{"compound": "gaseous HfF(NMe2)⁻", "system": "anion of: (dimethylamido)fluorohafnium", "method": "ωB97M-V//ωB97X-D3(BJ)", "multiplicity of the most stable spin state": 2}
{"compound": "gaseous W(C6H6)(CO)2⁺", "system": "cation of: (benzene)dicarbonyltungsten", "method": "ωB97M-V//ωB97X-D3(BJ)", "multiplicity of the most stable spin state": 2}
{"compound": "gaseous FeF2(CO)2⁻", "system": "anion of: dicarbonyldifluoroiron", "method": "ωB97M-V//ωB97X-D3(BJ)", "remark": "a ground state's spin is unsure; spin-contaminated", "multiplicity of the most stable spin state": 4}
{"compound": "gaseous MoCl2(OH)", "system": "name: dichloro(hydroxo)molybdenum", "method": "ωB97M-V//ωB97X-D3(BJ)", "multiplicity of the most stable spin state": 4}
{"compound": "gaseous WO(OMe)", "system": "name: methoxooxotungsten", "method": "ωB97M-V//ωB97X-D3(BJ)", "multiplicity of the most stable spin state": 4}
{"compound": "gaseous Al(SH)2⁺", "system": "cation of: bis(sulfanyl)aluminium", "method": "ωB97M-V//ωB97X-D3(BJ)", "multiplicity of the most stable spin state": 1}
{"compound": "gaseous CrI⁺", "system": "cation of: chromium monoiodide", "method": "ωB97M-V//ωB97X-D3(BJ)", "multiplicity of the most stable spin state": 5}
{"compound": "gaseous Rh(CO)(N2)⁺", "system": "cation of: carbonyl(dinitrogen)rhodium", "method": "ωB97M-V//ωB97X-D3(BJ)", "multiplicity of the most stable spin state": 3}